Simulation summary

a-SiO2 with an OH site density of 4.1 sites/nm², trimethylindium adsorbed on a full inhibitor layer of (dimethylamino)trimethylsilane (bound by SiMe3(NMe2) + H* → SiC3H9* + C2H7N; 2.8 per nm²), less one molecule per cell,, in-plane cell area 1.45 nm²; transition-state theory on optB88-vdW//r²SCAN+rVV10 (remark: not checked against measurements; one patch of a glass that a learned potential made; the slab has a lower form; with estimated vibrations); Arrhenius activation energy of molecular desorption at 250 °C: 0.74 eV; lg(k_des/s⁻¹), molecular desorption, T = 150 °C: 10.4; lg(k_des/s⁻¹), molecular desorption, T = 250 °C: 12.1